Relaxed structures from a DFT study of interstitial C near the interface of Al2O3 on 4H-SiC(0001)

They can include metastable forms and reference structures, such as a clean host or a free molecule. Learned potentials proposed many of the starting structures, and made any amorphous part.

A periodic cell (Al50C76H4O81Si75, charge -3, net moment 1 μB), relaxed in r2SCAN:
286
Lattice="11.0974 0 0 -0.4268 11.0892 0 0.2194 0.2714 24.2736" pbc="T T T"
C 8.187 0.779 0.11
C 0.072 0.025 0.223
C 7.308 3.728 0.225
C 4.298 4.438 0.177
C 6.495 6.645 0.215
C 0.44 8.219 0.206
C 5.587 9.609 0.196
C 5.186 1.502 0.33
C 2.254 2.318 0.316
C 10.298 3.093 0.27
C 1.285 5.201 0.31
C 3.437 7.504 0.284
C 8.654 8.899 0.273
C 2.62 10.456 0.329
C 9.46 5.98 0.424
Si 6.497 0.247 0.792
Si 0.46 1.825 0.753
Si 8.613 2.512 0.785
Si 5.611 3.261 0.839
Si 4.751 6.178 0.751
Si 1.687 6.998 0.81
Si 6.89 8.384 0.8
Si 9.007 10.665 0.831
Si 7.739 5.437 0.884
Si 3.931 9.19 0.924
Si 0.894 9.878 0.889
Si 3.498 1.058 0.99
Si 2.64 4.04 0.953
Si 10.695 4.724 1.012
Si 9.921 7.695 0.958
C 6.472 0.279 2.729
C 0.5 1.767 2.714
C 8.592 2.5 2.734
C 4.74 6.209 2.709
C 6.901 8.418 2.729
C 9.025 10.648 2.747
C 3.481 1.044 2.838
C 5.602 3.253 2.757
C 2.618 4.005 2.82
C 7.734 5.455 2.787
C 1.751 6.943 2.751
C 9.883 7.691 2.836
C 3.898 9.181 2.8
C 0.92 9.907 2.787
C 10.724 4.732 2.867
Si 1.757 0.542 3.399
Si 9.877 1.286 3.361
Si 6.891 2.011 3.363
Si 3.911 2.776 3.424
Si 0.907 3.486 3.413
Si 9.003 4.218 3.413
Si 6.021 4.98 3.381
Si 3.044 5.738 3.391
Si 0.062 6.46 3.44
Si 8.165 7.187 3.397
Si 5.187 7.925 3.366
Si 2.187 8.665 3.399
Si 10.301 9.422 3.404
Si 7.318 10.144 3.369
Si 4.347 10.892 3.412
C 1.758 0.541 5.298
C 9.872 1.286 5.279
C 6.876 2.013 5.281
C 3.899 2.764 5.315
C 0.911 3.488 5.311
C 9.007 4.23 5.311
C 6.019 4.98 5.29
C 3.043 5.724 5.3
C 0.059 6.457 5.328
C 8.157 7.193 5.3
C 5.176 7.926 5.282
C 2.187 8.666 5.302
C 10.296 9.422 5.299
C 7.307 10.145 5.279
C 4.325 10.889 5.305
Si 6.456 0.288 5.914
Si 3.466 1.034 5.919
Si 0.478 1.768 5.92
Si 8.579 2.507 5.915
Si 5.608 3.255 5.921
Si 2.617 3.996 5.928
Si 10.722 4.725 5.926
Si 7.728 5.468 5.92
Si 4.747 6.208 5.928
Si 1.764 6.946 5.939
Si 9.866 7.693 5.918
Si 6.877 8.423 5.917
Si 3.897 9.159 5.92
Si 0.907 9.902 5.918
Si 9.012 10.65 5.906
C 6.44 0.284 7.802
C 3.46 1.034 7.806
C 0.477 1.766 7.807
C 8.567 2.507 7.81
C 5.605 3.258 7.814
C 2.615 3.993 7.822
C 10.72 4.725 7.816
C 7.732 5.472 7.807
C 4.744 6.206 7.826
C 1.76 6.938 7.827
C 9.862 7.695 7.798
C 6.867 8.423 7.811
C 3.888 9.161 7.817
C 0.905 9.894 7.805
C 9.003 10.649 7.795
Si 8.135 0.776 8.434
Si 5.171 1.53 8.434
Si 2.185 2.268 8.442
Si 10.28 2.993 8.426
Si 9.438 5.975 8.438
Si 0.472 8.167 8.444
Si 8.575 8.921 8.434
Si 2.607 10.398 8.444
Si 10.718 11.123 8.425
Si 7.303 3.763 8.464
Si 4.323 4.478 8.467
Si 1.331 5.213 8.463
Si 6.455 6.695 8.462
Si 3.464 7.439 8.465
Si 5.591 9.651 8.467
C 8.105 0.77 10.324
C 5.16 1.539 10.303
C 2.182 2.273 10.348
C 10.264 2.982 10.304
C 9.45 5.992 10.308
C 6.459 6.688 10.35
C 0.475 8.156 10.334
C 8.566 8.928 10.309
C 2.599 10.407 10.338
C 10.714 11.111 10.307
C 7.305 3.781 10.381
C 4.318 4.468 10.378
C 1.327 5.197 10.369
C 3.453 7.436 10.362
C 5.577 9.643 10.376
Si 3.465 1.046 10.94
Si 0.461 1.755 10.893
Si 8.548 2.49 10.881
Si 10.686 4.721 10.937
Si 0.898 9.878 10.939
Si 8.983 10.647 10.905
Si 6.385 0.287 10.993
Si 5.606 3.236 11.006
Si 2.61 3.986 10.989
Si 7.783 5.523 11.036
Si 4.754 6.207 10.969
Si 1.744 6.918 10.977
Si 9.852 7.715 10.956
Si 6.87 8.411 11.001
Si 3.866 9.163 10.988
H 0.471 1.722 12.367
O 8.445 2.407 12.534
O 10.577 4.664 12.518
H 4.731 6.194 12.459
O 9.043 10.73 12.536
O 6.16 0.365 12.615
O 3.533 1.107 12.597
O 1.814 6.894 12.63
O 9.745 7.892 12.604
O 6.923 8.27 12.595
O 3.73 9.265 12.629
O 0.874 9.703 12.577
O 5.626 3.119 12.655
O 2.692 3.974 12.673
O 8.021 5.68 12.666
Al 8.119 7.435 13.583
Al 4.244 10.922 13.589
Al 9.537 1.071 13.736
Al 6.946 2.38 13.686
Al 9.328 4.192 13.668
Al 2.034 8.501 13.674
Al 10.18 9.438 13.688
Al 3.571 2.642 13.8
Al 2.536 5.378 13.998
O 10.266 2.664 14.138
O 10.494 11.169 14.347
O 7.918 1.034 14.579
O 7.715 3.786 14.568
O 8.725 8.896 14.618
O 2.713 10.191 14.583
O 4.801 1.632 14.689
O 2.016 1.803 14.687
O 2.9 7.048 14.725
O 0.479 8.768 14.738
O 3.795 4.238 14.843
Al 1.104 11.081 14.819
O 1.178 4.592 14.958
O 9.71 5.321 15.023
Al 0.633 2.863 15.061
O 5.239 10.259 15.063
O 7.556 6.839 15.222
Al 7.844 5.153 15.743
Al 6.629 11.165 15.755
Al 0.066 5.551 15.996
Al 3.896 9.557 16.05
Al 8.153 8.392 16.244
Al 4.648 1.435 16.451
Al 4.332 4.347 16.545
Al 2.828 7.157 16.499
O 0.588 10.675 16.524
O 10.982 2.411 16.625
O 0.959 6.924 16.593
Al 0.37 8.651 16.601
O 6.171 4.372 16.718
O 6.377 1.417 16.831
O 2.329 8.88 16.77
O 4.542 7.96 16.851
O 7.369 10.023 16.868
O 3.568 11.024 17.001
O 9.714 8.433 17.141
O 8.822 5.055 17.286
O 3.182 5.555 17.297
O 3.985 2.786 17.361
Al 0.252 0.942 17.547
O 0.263 4.78 17.631
Al 6.858 2.96 17.67
O 7.313 7.427 17.713
Al 10.024 3.575 17.778
Al 1.968 10.46 17.774
O 8.534 2.592 18.002
O 1.916 1.092 18.13
Al 5.657 7.779 18.227
Al 8.672 6.458 18.379
O 9.629 11.237 18.442
Al 1.78 5.255 18.481
O 0.614 9.111 18.562
Al 7.176 10.316 18.663
O 5.591 9.484 18.886
Al 3.067 2.115 19.01
Al 9.967 9.023 19.082
O 10.595 2.658 19.247
O 6.244 3.476 19.331
O 2.248 3.721 19.264
O 2.76 10 19.251
Al 9.186 1.439 19.371
O 9.904 7.174 19.397
O 7.388 0.822 19.505
O 4.699 1.185 19.482
O 5.41 6.454 19.521
O 8.202 9.265 19.573
O 1.749 6.631 19.655
Al 4.348 10.48 19.668
O 8.2 5.461 19.768
Al 1.853 8.507 19.811
Al 6.536 5.113 19.96
Al 0.876 3.038 20.327
Al 6.031 2.044 20.405
O 3.49 8.223 20.598
C 1.958 1.31 20.685
O 0.399 4.694 20.891
O 10.207 9.522 20.924
Al 9.585 6.243 20.955
Al 4.453 6.916 21.041
O 9.572 0.936 21.103
Al 1.425 6.021 21.434
Al 8.526 9.15 21.381
O 1.449 9.114 21.49
O 4.539 10.388 21.454
Al 0.239 0.764 21.559
O 4.666 2.655 21.602
O 3.448 5.533 21.612
O 8.304 7.341 21.636
O 7.31 2.321 21.771
O 6.462 5.126 21.794
O -0.061 7.026 21.836
O 5.762 7.868 21.869
Al 3.297 1.405 22.047
O 0.242 2.507 21.987
O 7.252 10.318 21.955
O 9.234 4.708 22.095
Al 3.057 9.38 22.052
Al 8.302 0.882 22.333
Al 7.686 3.935 22.523
Al 6.941 6.77 22.542
Al -0.041 8.805 22.451
Al 5.753 9.579 22.492
Al 10.864 4.044 22.624
Al 4.029 4.107 22.57
O 3.575 8.092 23.139
O 9.261 9.072 23.139
O 2.857 10.948 23.12
O -0.067 10.994 23.083
O 2.831 2.76 23.159
O 1.244 5.166 23.151
H 5.392 1.787 23.509
H 9.763 6.292 23.613

A periodic cell (Al50C76H4O81Si75), relaxed in r2SCAN:
286
Lattice="11.0974 0 0 -0.4268 11.0892 0 0.2194 0.2714 24.2736" pbc="T T T"
C 8.177 0.764 0.119
C 10.329 3.053 0.195
C 7.304 3.713 0.214
C 4.282 4.406 0.168
C 6.478 6.627 0.228
C 0.431 8.172 0.215
C 5.574 9.597 0.197
C 0.066 0.048 0.259
C 5.171 1.469 0.336
C 2.251 2.271 0.343
C 3.429 7.465 0.289
C 8.665 8.883 0.273
C 1.298 5.194 0.374
C 9.456 5.947 0.431
C 2.614 10.395 0.419
Si 6.489 0.227 0.819
Si 0.475 1.804 0.834
Si 8.607 2.491 0.782
Si 5.6 3.236 0.847
Si 4.737 6.147 0.774
Si 6.882 8.369 0.803
Si 7.723 5.416 0.904
Si 1.699 6.976 0.872
Si 0.871 9.854 0.914
Si 9.002 10.652 0.853
Si 3.491 1.021 1.039
Si 2.643 4.003 0.983
Si 10.707 4.705 1.048
Si 9.908 7.668 0.997
Si 3.933 9.146 0.967
C 6.469 0.261 2.738
C 8.6 2.49 2.721
C 4.735 6.187 2.717
C 6.901 8.403 2.727
C 0.496 1.767 2.751
C 5.599 3.234 2.756
C 2.618 3.983 2.838
C 7.728 5.438 2.792
C 1.746 6.931 2.782
C 3.9 9.149 2.825
C 0.904 9.888 2.801
C 9.023 10.635 2.755
C 3.479 1.023 2.868
C 10.716 4.706 2.88
C 9.876 7.673 2.851
Si 1.751 0.524 3.428
Si 9.872 1.272 3.385
Si 6.892 1.995 3.369
Si 3.912 2.757 3.45
Si 8.994 4.202 3.432
Si 6.016 4.96 3.395
Si 3.043 5.72 3.417
Si 8.156 7.17 3.415
Si 5.189 7.902 3.388
Si 2.182 8.652 3.431
Si 10.293 9.407 3.432
Si 7.317 10.128 3.386
Si 4.347 10.869 3.437
Si 0.91 3.473 3.452
Si 0.056 6.444 3.466
C 1.753 0.526 5.317
C 9.868 1.273 5.293
C 6.88 2.001 5.281
C 3.9 2.751 5.33
C 0.908 3.478 5.333
C 9.003 4.216 5.32
C 6.017 4.966 5.296
C 3.041 5.711 5.314
C 0.053 6.442 5.343
C 8.154 7.18 5.309
C 5.178 7.913 5.294
C 2.184 8.656 5.322
C 10.292 9.408 5.318
C 7.308 10.131 5.289
C 4.326 10.874 5.32
Si 6.459 0.276 5.925
Si 3.466 1.019 5.936
Si 0.475 1.755 5.943
Si 8.578 2.494 5.931
Si 5.611 3.242 5.929
Si 2.616 3.983 5.945
Si 10.716 4.712 5.949
Si 7.725 5.457 5.933
Si 4.748 6.197 5.938
Si 9.862 7.68 5.939
Si 6.877 8.411 5.934
Si 3.897 9.147 5.939
Si 0.903 9.889 5.944
Si 9.01 10.637 5.927
Si 1.761 6.934 5.955
C 6.445 0.277 7.811
C 3.46 1.022 7.819
C 0.476 1.756 7.828
C 8.57 2.499 7.822
C 5.608 3.249 7.816
C 2.612 3.982 7.83
C 10.714 4.714 7.832
C 7.732 5.466 7.816
C 4.745 6.202 7.828
C 1.757 6.929 7.84
C 9.861 7.686 7.817
C 6.87 8.416 7.823
C 3.887 9.154 7.833
C 0.905 9.884 7.828
C 9.005 10.64 7.813
Si 8.139 0.77 8.448
Si 5.173 1.521 8.434
Si 10.28 2.983 8.447
Si 10.719 11.113 8.448
Si 2.187 2.256 8.454
Si 7.308 3.757 8.466
Si 4.323 4.475 8.451
Si 1.325 5.204 8.467
Si 9.435 5.966 8.455
Si 6.456 6.689 8.47
Si 3.463 7.429 8.47
Si 0.47 8.157 8.463
Si 8.575 8.914 8.453
Si 5.594 9.645 8.474
Si 2.606 10.392 8.464
C 8.115 0.768 10.342
C 5.167 1.537 10.304
C 10.264 2.973 10.33
C 4.318 4.473 10.347
C 9.448 5.985 10.327
C 8.567 8.924 10.331
C 10.72 11.101 10.335
C 2.188 2.265 10.363
C 7.311 3.781 10.384
C 1.32 5.19 10.37
C 6.459 6.687 10.36
C 3.45 7.429 10.37
C 0.475 8.146 10.359
C 5.579 9.645 10.383
C 2.599 10.406 10.37
Si 0.467 1.748 10.915
Si 8.546 2.488 10.907
Si 5.607 3.252 10.938
Si 8.989 10.643 10.928
Si 6.401 0.29 10.986
Si 3.477 1.051 10.962
Si 2.612 3.989 10.954
Si 10.684 4.714 10.956
Si 7.78 5.524 11.047
Si 4.755 6.202 10.963
Si 1.744 6.902 10.975
Si 9.848 7.707 10.975
Si 6.867 8.411 11.01
Si 3.87 9.153 10.976
Si 0.896 9.865 10.967
H 0.496 1.709 12.391
O 10.577 4.667 12.541
H 4.719 6.171 12.455
O 6.181 0.375 12.619
O 3.609 1.143 12.638
O 8.42 2.429 12.566
O 5.577 3.183 12.609
O 2.741 4.011 12.634
O 1.823 6.853 12.641
O 9.736 7.886 12.629
O 6.902 8.278 12.609
O 3.745 9.259 12.627
O 0.867 9.66 12.618
O 9.062 10.733 12.561
O 8.009 5.68 12.684
Al 4.249 10.844 13.481
Al 3.96 2.895 13.579
Al 8.107 7.44 13.575
Al 6.881 2.345 13.741
Al 9.31 4.154 13.658
Al 1.99 8.492 13.686
Al 10.181 9.421 13.714
Al 9.557 1.063 13.755
Al 2.54 5.458 13.911
O 10.295 2.655 14.148
O 10.511 11.138 14.392
O 7.951 1.036 14.615
O 5.083 1.933 14.647
O 7.699 3.775 14.578
O 8.702 8.915 14.631
O 2.685 10.188 14.592
O 3.895 4.414 14.72
O 2.886 7.135 14.711
O 2.037 1.79 14.846
O 0.447 8.649 14.799
Al 1.124 11.163 14.846
Al 0.68 2.886 15.047
O 1.23 4.636 14.958
O 9.704 5.295 15.049
O 5.17 10.426 15.085
O 7.552 6.855 15.236
Al 7.813 5.157 15.707
Al 6.648 11.199 15.778
Al 0.085 5.583 15.939
Al 3.84 9.669 16.039
Al 8.127 8.401 16.23
Al 4.688 1.47 16.292
Al 4.394 4.457 16.408
Al 2.934 7.249 16.454
O 10.957 2.451 16.63
Al 0.398 8.643 16.634
O 0.596 10.701 16.571
O 6.182 4.424 16.689
O 1.068 6.866 16.756
O 4.571 8.093 16.813
O 2.325 8.929 16.839
O 6.353 1.406 16.881
O 7.345 10.038 16.903
O 3.485 11.152 16.991
O 9.707 8.443 17.144
O 4.025 2.859 17.175
O 3.299 5.66 17.217
O 8.718 5.043 17.294
Al 0.227 0.967 17.498
Al 6.812 2.996 17.633
O 0.159 4.819 17.607
Al 9.907 3.609 17.661
O 7.274 7.474 17.732
Al 1.944 10.538 17.808
O 8.471 2.573 17.964
Al 1.736 5.499 18.202
Al 5.619 7.84 18.23
O 1.849 1.19 18.26
Al 8.588 6.445 18.359
O 10.088 0.225 18.516
O 0.56 9.096 18.601
Al 3.181 2.308 18.655
Al 7.105 10.351 18.681
O 2.248 3.868 18.927
O 5.516 9.547 18.925
Al 9.889 8.99 18.984
O 10.449 2.805 19.24
O 6.174 3.508 19.31
O 2.653 10.088 19.338
Al 9.134 1.508 19.371
O 9.808 7.186 19.397
O 4.577 1.288 19.457
O 5.351 6.514 19.533
O 7.347 0.853 19.551
O 8.178 9.323 19.586
O 1.676 6.594 19.663
Al 4.267 10.57 19.671
Al 0.857 3.31 19.838
O 8.111 5.496 19.779
Al 1.787 8.502 19.828
Al 6.443 5.145 19.954
Al 6.009 2.075 20.393
O 1.914 2.116 20.603
O 3.416 8.236 20.61
Al 9.42 6.27 20.928
O 10.17 9.547 20.943
C 1.845 0.93 21.109
O 0.573 4.393 21.127
Al 4.407 6.943 21.076
O 9.635 1.085 21.154
Al 1.507 5.914 21.418
Al 8.463 9.159 21.397
Al 10.697 11.192 21.428
O 1.358 9.064 21.544
O 4.466 10.492 21.47
O 4.665 2.584 21.642
O 3.421 5.483 21.574
O 7.311 2.365 21.748
O 8.249 7.384 21.689
O 6.418 5.165 21.792
O 10.99 6.856 21.769
O 5.723 7.941 21.863
O 9.223 4.721 22.039
O 7.252 10.377 21.954
Al 2.999 9.316 22.099
Al 3.509 1.23 22.212
Al 8.304 0.949 22.365
Al 7.648 3.969 22.52
Al -0.04 8.513 22.538
Al 5.732 9.656 22.498
Al 3.972 4.046 22.589
Al 6.856 6.803 22.572
Al 10.832 4.264 22.726
O 0.367 0.286 23.101
O 3.512 7.975 23.122
O 9.331 9.126 23.125
O 2.785 2.651 23.155
O 1.271 5.227 23.208
O 2.885 10.809 23.221
H 5.421 1.767 23.514
H 9.715 6.284 23.618

A periodic cell (Al50C76H4O81Si75, charge +2), relaxed in r2SCAN:
286
Lattice="11.0974 0 0 -0.4268 11.0892 0 0.2194 0.2714 24.2736" pbc="T T T"
C 8.172 0.794 0.138
C 10.317 3.077 0.241
C 4.275 4.433 0.193
C 6.492 6.661 0.242
C 0.438 8.2 0.22
C 5.59 9.634 0.186
C 0.046 0.092 0.319
C 5.168 1.514 0.322
C 7.306 3.75 0.251
C 3.426 7.5 0.26
C 8.675 8.903 0.349
C 2.574 10.473 0.292
C 2.199 2.333 0.382
C 1.284 5.234 0.389
C 9.458 5.978 0.447
Si 6.478 0.269 0.822
Si 8.598 2.521 0.816
Si 4.737 6.182 0.771
Si 6.882 8.398 0.831
Si 0.45 1.839 0.906
Si 5.599 3.265 0.863
Si 7.73 5.449 0.929
Si 1.705 7.007 0.881
Si 3.919 9.2 0.892
Si 0.864 9.894 0.9
Si 8.993 10.686 0.893
Si 3.483 1.071 0.984
Si 2.629 4.049 1.013
Si 9.921 7.686 1.033
Si 10.701 4.736 1.075
C 6.464 0.291 2.734
C 8.595 2.514 2.742
C 4.732 6.218 2.708
C 6.898 8.432 2.736
C 3.465 1.052 2.827
C 0.484 1.798 2.794
C 5.596 3.26 2.762
C 7.73 5.466 2.807
C 1.747 6.958 2.782
C 3.884 9.193 2.767
C 0.905 9.917 2.785
C 9.015 10.663 2.78
C 2.611 4.018 2.855
C 10.713 4.733 2.9
C 9.884 7.694 2.873
Si 1.75 0.55 3.424
Si 9.863 1.298 3.412
Si 6.886 2.021 3.378
Si 3.907 2.781 3.441
Si 8.992 4.227 3.449
Si 6.014 4.987 3.397
Si 3.044 5.75 3.422
Si 8.157 7.194 3.428
Si 5.179 7.937 3.364
Si 2.181 8.682 3.412
Si 10.293 9.432 3.434
Si 7.308 10.156 3.393
Si 4.337 10.902 3.409
Si 0.906 3.504 3.474
Si 0.06 6.466 3.48
C 1.756 0.543 5.31
C 9.866 1.291 5.309
C 6.88 2.018 5.285
C 3.9 2.767 5.321
C 0.91 3.501 5.346
C 9.005 4.234 5.334
C 6.02 4.983 5.295
C 3.042 5.732 5.316
C 8.158 7.197 5.317
C 5.176 7.932 5.27
C 2.186 8.674 5.303
C 10.294 9.426 5.316
C 7.306 10.15 5.289
C 4.324 10.893 5.296
C 0.056 6.459 5.351
Si 6.456 0.293 5.915
Si 3.469 1.037 5.918
Si 0.479 1.774 5.939
Si 8.577 2.511 5.938
Si 5.611 3.257 5.925
Si 2.621 4.001 5.943
Si 7.726 5.472 5.938
Si 4.752 6.214 5.925
Si 1.761 6.953 5.95
Si 9.866 7.698 5.941
Si 6.877 8.427 5.921
Si 3.899 9.162 5.909
Si 0.906 9.903 5.927
Si 9.008 10.652 5.923
Si 10.718 4.73 5.957
C 6.449 0.285 7.804
C 3.469 1.032 7.799
C 0.485 1.769 7.822
C 8.573 2.508 7.831
C 5.614 3.253 7.816
C 2.622 3.992 7.83
C 10.718 4.727 7.841
C 7.736 5.472 7.826
C 4.755 6.205 7.813
C 1.755 6.939 7.837
C 9.868 7.697 7.824
C 6.876 8.422 7.81
C 3.897 9.153 7.798
C 0.908 9.89 7.811
C 9.007 10.646 7.808
Si 8.146 0.777 8.438
Si 5.178 1.526 8.424
Si 2.2 2.264 8.438
Si 10.287 2.994 8.439
Si 4.335 4.479 8.449
Si 3.468 7.425 8.432
Si 8.579 8.92 8.443
Si 5.6 9.647 8.438
Si 2.62 10.392 8.406
Si 10.724 11.125 8.414
Si 7.308 3.76 8.47
Si 1.334 5.209 8.465
Si 9.44 5.978 8.457
Si 6.459 6.698 8.457
Si 0.474 8.169 8.463
C 8.13 0.766 10.343
C 5.174 1.524 10.308
C 10.278 2.979 10.327
C 4.337 4.464 10.348
C 9.454 5.996 10.338
C 3.455 7.402 10.317
C 8.572 8.927 10.332
C 5.585 9.634 10.343
C 2.626 10.386 10.289
C 10.731 11.112 10.295
C 2.213 2.257 10.358
C 7.311 3.771 10.4
C 1.333 5.185 10.373
C 6.464 6.693 10.351
C 0.482 8.164 10.396
Si 6.414 0.27 10.944
Si 3.487 1.004 10.907
Si 0.485 1.753 10.864
Si 8.563 2.49 10.903
Si 10.695 4.721 10.948
Si 4.76 6.196 10.944
Si 3.875 9.111 10.884
Si 0.933 9.906 10.889
Si 9.012 10.643 10.899
Si 5.605 3.232 10.971
Si 2.64 3.985 10.962
Si 7.773 5.517 11.02
Si 1.763 6.897 10.96
Si 9.847 7.718 10.991
Si 6.864 8.415 10.987
H 0.544 1.668 12.352
H 4.715 6.187 12.439
O 10.571 4.681 12.531
O 3.753 9.124 12.536
O 9.146 10.722 12.55
O 6.21 0.29 12.586
O 3.52 0.913 12.617
O 8.485 2.426 12.57
O 5.554 3.083 12.639
O 2.799 4.002 12.639
O 1.867 6.856 12.624
O 6.892 8.32 12.609
O 1.015 9.918 12.567
O 7.961 5.693 12.663
O 9.689 7.935 12.672
Al 4.32 10.652 13.388
Al 8.067 7.347 13.478
Al 9.369 4.067 13.648
Al 2.118 8.429 13.644
Al 9.67 1.085 13.702
Al 3.914 2.819 13.705
Al 10.201 9.494 13.689
Al 6.908 2.273 13.777
Al 1.868 0.232 13.856
Al 2.633 5.425 13.902
O 10.396 2.637 14.117
O 10.739 11.206 14.297
O 8.04 0.908 14.526
O 2.231 1.913 14.521
O 2.791 10.168 14.469
O 7.757 3.713 14.581
O 0.468 8.608 14.577
O 8.496 9.191 14.642
O 5.208 1.84 14.678
O 3.029 7.087 14.682
O 3.971 4.371 14.757
O 5.317 10.092 14.844
O 1.31 4.598 14.917
Al 0.797 2.868 14.973
O 9.779 5.189 15.043
Al 7.102 10.381 14.955
O 7.708 6.843 15.206
Al 7.971 5.096 15.69
Al 0.175 5.532 15.922
Al 3.968 9.547 15.922
Al 4.942 1.371 16.329
Al 8.149 8.311 16.263
Al 4.481 4.396 16.435
Al 0.536 8.612 16.365
O 1.112 6.876 16.517
Al 2.948 7.145 16.452
O 11.062 2.402 16.574
O 2.41 8.902 16.639
O 7.279 9.964 16.706
O 6.271 4.386 16.756
O 4.61 7.986 16.849
O 0.457 10.462 16.763
O 9.831 8.192 16.882
O 3.648 11.05 16.872
O 4.123 2.762 17.133
O 6.448 1.328 17.223
O 8.868 5.024 17.281
O 3.308 5.528 17.281
Al 0.357 0.91 17.386
O 0.357 4.757 17.601
Al 2.057 10.456 17.635
Al 10.094 3.578 17.696
Al 6.834 3.014 17.809
O 7.335 7.478 17.785
O 8.54 2.72 18.095
O 1.946 1.111 18.161
Al 6.68 10.94 18.175
Al 5.664 7.916 18.272
Al 1.902 5.2 18.402
Al 8.485 6.279 18.389
O 9.968 0.354 18.459
O 0.781 8.644 18.51
Al 3.293 2.162 18.573
Al 10.214 8.506 18.597
O 5.52 9.683 18.813
C 9.237 10.179 18.783
O 10.629 2.668 19.228
O 2.355 3.568 19.192
O 2.632 10.034 19.237
O 8.063 10.021 19.205
O 6.031 3.551 19.398
O 9.72 7.056 19.369
O 4.531 1.202 19.51
Al 9.032 1.723 19.515
O 7.258 1.109 19.626
O 5.37 6.586 19.59
O 1.773 6.411 19.733
Al 4.223 10.473 19.718
O 8.045 5.401 19.828
Al 1.887 8.4 19.819
Al 6.355 5.167 20.036
Al 0.994 2.888 20.13
Al 5.873 2.1 20.482
O 3.488 8.273 20.568
O 1.499 1.383 21.006
Al 9.39 6.245 20.964
O 10.134 9.775 21.035
O 9.598 1.251 21.204
O 0.647 4.202 21.212
Al 4.405 6.981 21.169
Al 11.13 0.325 21.524
Al 1.5 5.815 21.452
O 1.375 9.053 21.488
O 4.493 10.406 21.478
O 4.403 2.593 21.625
O 3.427 5.516 21.643
O 8.237 7.465 21.61
O 10.979 6.862 21.705
Al 8.579 9.225 21.651
O 7.181 2.412 21.848
O 6.405 5.214 21.857
O 5.739 7.965 21.91
O 7.297 10.403 21.936
Al 2.968 1.475 22.124
O 9.224 4.723 22.058
Al 3.005 9.38 22.081
Al 8.24 1.016 22.408
Al 5.761 9.677 22.497
Al 7.62 4.007 22.578
Al 3.929 4.093 22.646
Al 6.88 6.848 22.597
Al 0.033 8.505 22.555
Al 10.831 4.219 22.773
O 2.691 10.983 23.034
O 3.488 8.011 23.087
O 0.34 0.386 23.166
O 2.569 2.846 23.175
O 1.201 5.296 23.231
O 9.375 9.079 23.219
H 5.367 1.782 23.501
H 9.737 6.307 23.634
